DFT results

crystal, system, theory, mean O–W bond distance between adsorbate and surface [Å], mean net Bader charge of the largest adsorbed fragment per molecule [e], "difference in cell dipole moment, inhibited minus uninhibited surface (positive if its positive end points outward) [e Å]"
bare W(110), "full inhibitor layer of ethanol (bound by EtOH → C2H5O* + ½ H2), 1.48 nm² cell, 6.7 molecules per nm²", r2SCAN+rVV10, 2.15, -0.67, 1.78